Calculated properties

formula; case; functional; a-axis lattice constant [Å]; unit-cell edge length b [Å]; c-axis lattice parameter [Å]; avg. dopant–NN distance (4 neighbors) [Å]; lattice volume change on a per-atom basis [%]
wurtzite-derived Zn3MoN4; mercury incorporated on the zinc sublattice (Hg_Zn) (site 2 of 2), 1 in 12; r2SCAN meta-GGA; 6.527; 5.667; 5.352; 2.254; 2.293